Simulation summary

compound; symmetry; case; method; remark; result
pristine Ru(0001); -; "surface Ru atom (bonded to 9 Ru, and to 2 C of the adsorbate; 0.2 Å above the adsorbate-free surface's top heavy atom) beside intact adsorbed tricarbonyl(1,3-cyclohexadiene)ruthenium, areal coverage of 0.99 per square nanometer"; r2SCAN on r2SCAN+rVV10 geometries; at best metastable, as a reacted form is lower; "Ru Bader charge (ground state) 0.15 e; Bader charge on Ru in the core-hole state, including the charge of the hole -0.14 e"
clean RuAl(110) surface; -; "surface Ru atom (bonded to 6 Al and 4 Ru, and to 2 F of the adsorbate; 0.1 Å above the adsorbate-free surface's top heavy atom) beside reacted hexafluorobutadiene (split into 3 × F (on Al and Ru) and C4F3 (on Al and Ru)), areal coverage of 1.00 per square nanometer"; r2SCAN on r2SCAN+rVV10 geometries; other products may be lower; "Ru Bader charge (ground state) -0.94 e; Bader charge on Ru in the core-hole state, including the charge of the hole -0.88 e"
one Ru atom on unsupported monolayer 1H-MoS2 with a 21.8° tilt boundary of pentagon-heptagon pairs, S-S bonded; -; at its final position after adsorption; r2SCAN+rVV10; -; "Bader charge of Ru 0.31 e; shortest Ru–S interatomic distance 2.25 Å; shortest Ru–Mo interatomic distance 2.64 Å"
titanium nitride (TiN); Fm-3m, #225; vacancy-mediated migration of ruthenium, substituting for Ti, as a complex with a vacant Ti site; r²SCAN; -; "Bader charge on Ru in the most stable configuration 0.97 e; magnetic moment of Ru in the lowest-energy state 0.0 Bohr magnetons; ΔV_rel (ground state) -2.6 Å^3; shortest Ru-N distance in the lowest-energy state 2.12 Å"